Crystal  Symmetry  System  Theory  Remark  Result
cubic BAs  F-43m  Ir dopant on a B site  DD-RSH-CAM  unreliable, as a larger cell changes the relaxation energy greatly  reorganization energy for electron capture by the q = +1 defect 0.33 eV; mean phonon energy ħω for electron capture at q = +1 32 meV
C  Fd-3m  Sn-vacancy complex, net spin 1 μB at charge -1 and 0 μB at charge -2  DD-r2SCAN  such values missed their lab check  Franck–Condon energy E_FC in final charge state -1, from the ground-state geometry of initial charge state -2 0.04 eV; dimensionless Huang–Rhys coupling constant S for the defect relaxing in charge state -1 from its charge -2 geometry 0.41; effective phonon energy ħΩ in charge state -1, along the -1/-2 configuration coordinate 100 meV; Franck–Condon energy E_FC in final charge state -2, from the ground-state geometry of initial charge state -1 0.04 eV; dimensionless Huang–Rhys coupling constant S for the defect relaxing in charge state -2 from its charge -1 geometry 0.42; effective phonon energy ħΩ in charge state -2, along the -1/-2 configuration coordinate 101 meV
4H-SiC  P63mc  N on C's site next to O on C's site, on the hexagonal site of C and the hexagonal site of C, net spin 0 μB at charge +3 and 1 μB at charge +2  HISS  the pair isn't bound at some charges; such values missed their lab check  Franck–Condon energy E_FC in final charge state +3, from the ground-state geometry of initial charge state +2 1.28 eV; Franck–Condon energy E_FC in final charge state +2, from the ground-state geometry of initial charge state +3 0.60 eV
alpha-quartz SiO2  P3_221  B dopant on a Si site paired with a Ge dopant on a Si site, net spin 1 μB at charge -2 and 0 μB at charge -3, in a metastable form at charge -3  HISS  one charge is never the lowest (negative U); the pair isn't bound at some charges; an unsure charge correction; such values missed their lab check  Franck–Condon energy E_FC in final charge state -2, from the ground-state geometry of initial charge state -3 2.14 eV; Franck–Condon energy E_FC in final charge state -3, from the ground-state geometry of initial charge state -2 2.62 eV
B1 N1  F-43m  Zn dopant on a B site, net spin 2 μB at charge +1 and 1 μB at charge 0  DD-r2SCAN  such values missed their lab check  Franck–Condon energy E_FC in final charge state +1, from the ground-state geometry of initial charge state 0 0.34 eV; dimensionless Huang–Rhys coupling constant S for the defect relaxing in charge state +1 from its charge 0 geometry 3.5; effective phonon energy ħΩ in charge state +1, along the +1/0 configuration coordinate 71 meV; Franck–Condon energy E_FC in final charge state 0, from the ground-state geometry of initial charge state +1 0.40 eV; dimensionless Huang–Rhys coupling constant S for the defect relaxing in charge state 0 from its charge +1 geometry 3.8; effective phonon energy ħΩ in charge state 0, along the +1/0 configuration coordinate 85 meV
rutile SnO2  P4_2/mnm  N dopant on an O site, net spin 1 μB at charge +4 and 2 μB at charge +3, in a metastable form at charge +3  r2SCAN  it has rearranged away from the named sites; the same atoms are lower as another defect; one charge is never the lowest (negative U); from an extrapolated curve; such values missed their lab check  Franck–Condon energy E_FC in final charge state +3, from the ground-state geometry of initial charge state +4 0.41 eV; dimensionless Huang–Rhys coupling constant S for the defect relaxing in charge state +3 from its charge +4 geometry 13
zinc-blende GaAs  F-43m  As monovacancy paired with an interstitial H atom, net spin 1 μB at charge -1 and 0 μB at charge -2  DD-r2SCAN  one charge is never the lowest (negative U); the same atoms are lower as another defect; such values missed their lab check  Franck–Condon energy E_FC in final charge state -2, from the ground-state geometry of initial charge state -1 0.76 eV
wurtzite GaN  -  Li dopant on a Ga site paired with an O dopant on a N site, net spin 1 μB at charge 0 and 0 μB at charge -1  HSE06  from an extrapolated curve; such values missed their lab check  Franck–Condon energy E_FC in final charge state 0, from the ground-state geometry of initial charge state -1 0.61 eV; dimensionless Huang–Rhys coupling constant S for the defect relaxing in charge state 0 from its charge -1 geometry 15